DFT results

Q: What does HSE give for substitutional Mn on the Ga site in GaN (gallium mononitride) (charge 0, spin 2, about C3v symmetry, nucleus: Ga with 4 N at 1.94 to 1.95 Å, 4.5 Å from the atom with the most spin, mean of 3 alike) (remark: the isotropic part lacks core polarization)?
A: The ⁶⁹Ga principal hyperfine coupling constant (smallest in magnitude) is 0.01 MHz, the gallium-69 hyperfine parameter along the principal axis of second-strongest coupling is 0.03 MHz and the gallium-69 hyperfine parameter along the principal axis of strongest coupling is 0.64 MHz.

Task: estimate the HSE result for a vacancy on the Ga sublattice in monoclinic gallium sesquioxide (charge +2, spin 3/2, on the Ga site with 4 O at a mean 1.84 Å, about C1 symmetry, nucleus: Ga with 6 O at 1.92 to 2.09 Å, 2.0 Å from the atom with the most spin) (remark: a lower, rearranged state exists; the state is in doubt; the ground state is unsure; the isotropic part lacks core polarization).
Answer: ⁶⁹Ga principal hyperfine coupling constant (smallest in magnitude) -25.4 MHz, gallium-69 hyperfine parameter along the principal axis of second-strongest coupling -25.5 MHz and gallium-69 hyperfine parameter along the principal axis of strongest coupling -26.3 MHz